Computed values

Crystal, Space group, Functional, Result
AsTe₂, P3̄m1, r2SCAN+D4, E_f 0.10 eV per atom
LiGeB₃, Pa3̄, r2SCAN, r2SCAN-calculated ε_inf 7.46